We ran r2SCAN+SOC on a (010)-oriented Ti4W surface in P21/m (4.6 Å thick) and found that its calculated VBM–CBM gap is 0.00 eV.
We ran hybrid DFT (HSE06) on the Lu_{Sr} defect in antiperovskite Sr3SnO (Lu doping level: 8.33%) and found that its calculated ε(lowest unoccupied) − ε(highest occupied) is 0.000 eV.
We ran DFT (r2SCAN) on Cs4Cu3AgO4 in Fmm2 (remark: doubtful) and found that its hole eff. mass (directional harmonic avg.) is 3.754 m_0.
When the neutral Vac_{Ru} defect in RuCuCo2Al4 in I4/mmm (32-atom simulation cell, with respect to the elemental phases) is calculated with PET-OMAD-S (machine-learned potential), the defect formation enthalpy ΔHf is 1.52 eV.
We ran MACE-MPA-0 (machine-learned potential) on Fe3Co2PtNi6 in Pm and found that its bulk modulus B0 is 192 GPa.
When a (001)-oriented BiF2Cl surface in Cmcm (10.8 Å thick) is calculated with hybrid DFT (HSE06), the average nearest-neighbor distance is 2.424 Å, the z_max − z_min of the slab's atomic positions is 9.780 Å and the minimum interatomic distance is 2.299 Å.
We ran DFT (r2SCAN) on the Al_{Ag} defect in Zr5AgSn3 in P63/mcm (substituted fraction x = 1/4) and found that its unit-cell parameter a is 8.726 Å, its c-axis lattice parameter is 5.924 Å, its average bond length at the dopant site (8 nearest neighbors) is 2.841 Å and its lattice volume change on a per-atom basis is -0.227 %.
We ran DFT (r2SCAN) on Cr2Ir3Rh9Pd2 in Fmm2 and found that its volume is 13.9 Å³ per atom.
When the Te_{Se} defect in a sheet of Th2S2SeH2 (substituted fraction x = 1/4) is calculated with hybrid DFT (HSE06) (remark: doubtful: it includes the strain energy of another functional's geometry), the substitution energy E_sub is 0.99 eV.
When the Co_{W} defect (6-fold site) in W2As3 in C2/m (substituted fraction x = 1/12) is calculated with DFT (r2SCAN), the substitution energy E_sub is 0.58 eV.
We ran hybrid DFT (HSE06) on a (10-10)-oriented Sc3RhAl3Sn2 surface in P-62m (18.0 Å thick) and found that its density of states within about 0.2 eV of the Fermi energy is 0.272 states/eV per atom.
When Zr4SnC2As in Amm2 is calculated with MACE-MPA-0 (machine-learned potential), the volume is 17.2 Å³ per atom.
We ran OFR2 on the neutral As_{i} defect in In6P3As2Sb in Pm (24-atom simulation cell, with respect to the elemental phases) (remark: doubtful: it includes the strain energy of another functional's geometry) and found that its defect formation enthalpy ΔHf is 2.00 eV.
When the neutral Vac_{In} defect (site 2 of 4) in In9SnBi2 in P4/mmm (24-atom simulation cell, with respect to the elemental phases) is calculated with r2SCAN+SOC (remark: doubtful: it includes the strain energy of another functional's geometry), the defect formation enthalpy ΔHf is 0.08 eV.
We ran PET-OMat-S (machine-learned potential) on Mn3Fe4Co2Ni in Pmmm and found that its polycrystalline shear modulus in the Voigt-Reuss-Hill approximation is 64.70 GPa, its polycrystalline Young's modulus (Hill) is 149.3 GPa, its Poisson's ratio νH in the Hill approximation is 0.154, its isotropic aggregate VP is 4.370 km/s, its transverse wave speed cT in a polycrystalline solid is 2.795 km/s and its Debye temperature (elastic) is 407.2 K.
When the Si_{Sn} defect (site 3 of 3) in Ru5Sn7 in I4mm (substituted fraction x = 1/21) is calculated with hybrid DFT (HSE06), the density of states within about 0.4 eV of the Fermi energy is 0.512 states/eV per atom.
We ran PET-OMAD-S (machine-learned potential) on CaPdAgSi2 in I-4m2 (remark: without LO-TO splitting) and found that its highest-frequency Γ mode without LO–TO splitting is 417 cm-1.
When the neutral Vac_{S} defect (next to 3 Li, 2 Mn and 1 Sc) in Li2ScMnS4 in P2/m (32-atom simulation cell, with respect to the elemental phases) is calculated with PET-OMat-S (machine-learned potential), the defect formation enthalpy ΔHf is 1.24 eV.
When the P_{C} defect (next to 3 Ta and 3 Ti) in TaTi2C3 in P-3m1 (substituted fraction x = 1/12) is calculated with vdW-DF (remark: doubtful: it includes the strain energy of another functional's geometry), the substitution energy E_sub is 1.79 eV.
We ran vdW-DF3-opt2 on a (110)-oriented ScHfIrCu surface in F-43m (6.8 Å thick) and found that its work function Φ is 4.05 eV.
We ran PBE0 on the neutral Se_{Ge} defect (site 6 of 6) in Ge6SSe4Te in P3m1 (48 atoms/cell) and found that its calculated largest eigenvalue gap in the neighborhood of the Fermi level is 0.744 eV, its calculated ε(lowest unoccupied) − ε(highest occupied) is 0.744 eV, its total magnetization of the cell is 2 Bohr magnetons and its largest local spin magnetic moment μ_spin is 0.929 Bohr magnetons.
We ran DFT (PBEsol) on a (001)-oriented rock-salt neptunium nitride surface (4.8 Å thick) and found that its average nearest-neighbor distance is 2.193 Å, its z_max − z_min of the slab's atomic positions is 2.502 Å and its minimum interatomic distance is 2.193 Å.
When a (10-10)-oriented YPdZn surface in P-62m (18.7 Å thick) is calculated with r2SCAN+D3(BJ), the density of states within about 0.2 eV of the Fermi energy is 0.698 states/eV per atom.
When the C_{P} defect in BaGaP2O8 in P-3 (substituted fraction x = 1/6) is calculated with r2SCAN+SOC, the density of states within about 0.4 eV of the Fermi energy is 0.650 states/eV per atom.